First-principles data

According to Boltzmann equation in r²SCAN, with Be's mass set to 28, phenacite (Be2SiO4) (temperature: 300, mass of: Be, mass: 28.0) has an orientation-averaged phonon thermal conductivity at 300 K from the Boltzmann transport equation using r²SCAN and a modified mass for one element of 46.08 W m⁻¹ K⁻¹, a largest principal value of the r2SCAN BTE lattice thermal conductivity tensor at 300 K with the mass of one element artificially altered of 64.79 W m⁻¹ K⁻¹, a r2SCAN BTE phonon thermal conductivity κ_ph in the direction of poorest heat conduction at 300 K, with one element assigned a different mass of 36.72 W m⁻¹ K⁻¹, a lattice thermal conductivity anisotropy κ_max/κ_min at 300 K with one element's mass changed (BTE, r2SCAN) of 1.76, a κ_lat (avg., isotopically pure, 300 K, r2SCAN-BTE, mass of one element modified) of 46.20 W m⁻¹ K⁻¹ and a mean relative phonon linewidth at 300 K (BTE, r2SCAN, one element's mass changed) of 0.54 %.